{"compound": "monoclinic HfO₂", "space_group": "P2₁/c, #14", "system": "Oᵢ–Ti_{Hf} pair, charge state +1, total spin 1/2, approximate point group C1", "method": "DD-PBE0 on HSE06 geometries", "net spin on all the Hf atoms [electrons]": -0.02, "net spin on all the O atoms [electrons]": 1.03, "net spin on all the Ti atoms [electrons]": -0.01}